Computed values

Calculations on the Mg–C complex (MgAl–CAl) in corundum (Al2O3) (charge +1, spin 1/2, about C1 symmetry, nucleus: Mg with 6 O at 1.94 to 2.27 Å, part of the defect, 1.96 Å from the atom with the most spin) with r2SCAN on HSE06 geometries yield an e²qQ/h for ²⁵Mg of 7.95 MHz and a spin density integrated over the atom's Voronoi cell of -0.002 electrons.
Calculations on the H–Na complex (H_{i}–Na_{Mg}) in MgO (charge -1, spin 1/2, about C3v symmetry, nucleus: Mg with 1 H at 1.86 Å and 6 O at 2.09 to 2.19 Å, 1.86 Å from the atom with the most spin, mean of 3 alike) with HSE06 hybrid DFT (remark: this charge is never the stable one; the sign means little, as η is near 1) yield an e²qQ/h for ²⁵Mg of -1.61 MHz and an asymmetry parameter η of 0.93.